DFT results

Q: What does LAK on r²SCAN geometries give for an O atom (bonded to 2 In and 1 Ga at 1.84 to 2.13 Å) in a-InGaZnO₄ (cooling rate 270 K/ps) (quenched, defect-free, sample ID 8) (remark: such values missed their lab check; a learned potential made the glass)?
A: The ¹⁷O quadrupole coupling constant (C_Q) is 4.73 MHz.

Task: estimate the LAK on r²SCAN geometries result for an O atom (bonded to 1 In and 2 Ga; 2.95 Å from the defect) at an O vacancy holding one H (charge +1; as H on metal; the missing O was bonded to 1 In, 1 Ga and 1 Zn; nearest metals Ga at 2.0 Å, Zn at 2.0 Å, In at 2.2 Å, In at 3.2 Å and In at 3.3 Å) in amorphous InGaZnO_x (In/Ga/Zn molar ratio 4/2/3) (remark: such values missed their lab check; a learned potential made the glass; includes a lasting rearrangement of the glass).
Answer: ¹⁷O quadrupole coupling constant (C_Q) 4.52 MHz

Q: What does LAK on r²SCAN geometries give for an O atom (bonded to 1 In and 2 Ga; 3.39 Å from the defect) at an O vacancy (charge 0; the missing O was bonded to 3 In and 1 Zn; nearest metals In at 1.9 Å, In at 2.0 Å, In at 2.4 Å, Zn at 2.7 Å and Ga at 3.6 Å) in amorphous InGaZnO_x (In/Ga/Zn molar ratio 4/1/1) (remark: such values missed their lab check; a learned potential made the glass; it may ionize in a larger cell)?
A: The ¹⁷O quadrupole coupling constant (C_Q) is 4.16 MHz.

Q: What does HSE06 on r²SCAN geometries give for an O atom (bonded to 1 Ga and 3 Zn; 3.28 Å from the defect) at an O vacancy (charge 0; the missing O was bonded to 4 Zn; nearest metals Zn at 1.6 Å, Zn at 1.7 Å, Zn at 1.8 Å, Zn at 1.9 Å and Zn at 2.7 Å) in amorphous InGaZnO_x (In/Ga/Zn molar ratio 1/3/6) (remark: such values missed their lab check; a learned potential made the glass)?
A: The ¹⁷O quadrupole coupling constant (C_Q) is -2.68 MHz.

Task: estimate the HSE06 on r²SCAN geometries result for an O atom (bonded to 2 In and 1 Ga; 3.19 Å from the defect) at an O vacancy holding one H (charge -1; as H on metal; the missing O was bonded to 2 In, 1 Ga and 1 Zn; nearest metals In at 1.5 Å, In at 1.8 Å, In at 2.6 Å, In at 2.8 Å and Ga at 3.4 Å) in amorphous In-Ga-Zn oxide (In:Ga:Zn = 2:3:1) (remark: such values missed their lab check; a learned potential made the glass; metals trap two of the electrons, and in HSE06 such forms are almost never as stable as charge +1).
Answer: ¹⁷O quadrupole coupling constant (C_Q) 6.11 MHz

Q: What does r²SCAN with semicore states give for an O atom (bonded to 1 In, 1 Ga and 1 Zn at 1.84 to 2.14 Å) in amorphous InGaZnO_x (In/Ga/Zn molar ratio 2/2/1) (quenched, defect-free, sample ID 2) (remark: such values missed their lab check; a learned potential made the glass)?
A: The ¹⁷O quadrupole coupling constant (C_Q) is 4.65 MHz.

Task: estimate the HSE06 on r²SCAN geometries result for an O atom (bonded to 1 In and 2 Ga; 3.26 Å from the defect) at an O vacancy holding two H (charge +2; as one H on metal and a hydroxyl; the missing O was bonded to 2 In, 1 Ga and 1 Zn; nearest metals Zn at 1.9 Å, In at 2.2 Å, Ga at 2.4 Å, In at 2.6 Å and Zn at 3.2 Å) in amorphous InGaZnO_x (In/Ga/Zn molar ratio 2/1/2) (remark: such values missed their lab check; a learned potential made the glass).
Answer: ¹⁷O quadrupole coupling constant (C_Q) -3.01 MHz

Q: What does r2SCAN meta-GGA give for an O atom (bonded to 1 In, 1 Ga and 2 Zn; 3.55 Å from the defect) at interstitial H (charge -1; as a hydroxyl; nearest metals Zn at 2.3 Å, Zn at 2.5 Å, Zn at 2.6 Å, In at 2.9 Å and Zn at 2.9 Å) in amorphous InGaZnO_x (In/Ga/Zn molar ratio 1/1/2) (remark: such values missed their lab check; a learned potential made the glass; it may ionize in a larger cell; metals trap two of the electrons, and in HSE06 such forms are almost never as stable as charge +1; includes a lasting rearrangement of the glass; the sign means little, as η is near 1)?
A: The ¹⁷O quadrupole coupling constant (C_Q) is 2.20 MHz and the EFG asymmetry parameter η is 1.